Simulation summary

compound	symmetry	system	functional	remark	result
Ru	P6$_3$/mmc	solute Al atoms	optB86b-vdW on r2SCAN geometries	the same calculation in r2SCAN missed its lab check on differences between solutes	equilibrium activation energy of diffusion by vacancies, from its most stable site 4.75 eV
Ni(NO) adsorbed on Si-terminated NiSi2(111)	-	-	RPBE//rev-vdW-DF2	the same calculation in rev-vdW-DF2 missed its lab check	formation energy (against Ni(s), NH3(g), H2O(g) and H2(g)) 2.59 eV
SiH4 adsorbed on hydroxylated α-Al2O3(1-102), with 4.1 terminal OH and 4.1 bridging OH per nm²	-	coverage 0.82 per nm², intact	ωB97M-V//r2SCAN+rVV10	not checked against measurements	adsorption energy (negative if bound) -0.57 eV
amorphous In-Ga-Zn oxide (In:Ga:Zn = 3:2:1)	-	O atom (bonded to 3 In and 1 Zn; to 3 In without the defect; 2.90 Å from the defect) at an O vacancy (charge +2; the missing O was bonded to 3 In and 1 Ga; nearest metals Ga at 2.1 Å, In at 2.3 Å, In at 2.4 Å, In at 2.8 Å and Zn at 2.9 Å)	HSE06 on r2SCAN geometries	such values missed their lab check; a learned potential made the glass; includes a lasting rearrangement of the glass	quadrupole coupling C_Q of ¹⁷O -1.77 MHz
non-crystalline InGaZnO$_4$	-	O atom (neighbours Ga at 1.82 Å (which has 4 O), Zn at 1.91 Å (4 O), Zn at 2.01 Å (4 O); 3.04 Å from the defect) at an O vacancy holding one H (charge +1; as H on metal; the missing O was bonded to 1 Ga and 3 Zn; nearest metals Zn at 1.8 Å, Zn at 1.9 Å, Zn at 2.6 Å, Ga at 3.0 Å and In at 3.4 Å)	HSE06 on r2SCAN geometries	such values missed their lab check; a learned potential made the glass	quadrupole coupling C_Q of ¹⁷O 4.83 MHz; field-gradient asymmetry η 0.81
gas-phase DI process e⁻ + GeH$_2$(NH$_2$)$_2$ → 2e⁻ + GeH$_2$(NH$_2$)⁺ + NH$_2$	-	-	ωB97M-V//ωB97X-D3(BJ)	not checked against measurements	thermochemical threshold energy at 0 K 10.38 eV
bare platinum(111)	-	reaction Ru(tmm)(CO)3 → C7H5O3Ru* + H* (by C-H scission; Ru(tmm)(CO)3 = tricarbonyl(trimethylenemethane)ruthenium) at a full inhibitor layer of (dimethylamino)trimethylsilane (bound by SiMe3(NMe2) → SiC5H14N* + ½ H2; 1.8 per nm²), 1.67 nm² cell	rev-vdW-DF2//r2SCAN+rVV10	not checked against measurements; the inhibitors move aside, over an unknown barrier	transition-state energy (relative to the separated reactants) 1.26 eV; activation barrier (from the adsorbed state) 1.70 eV; shift of the transition-state energy by the inhibitor (inhibited less uninhibited surface, each at its best site) 3.59 eV
O vacancy decorated with 2 H atoms close to the a-Al$_2$O$_3$/bixbyite-In$_2$O$_3$(001) interface	-	5.2 Å into the amorphous Al2O3 from interface 1	HSE06 hybrid DFT	one site in one model; not checked against measurements	binding energy (positive if bound) relative to 2 free H atoms (charge 0 before and after) 5.26 eV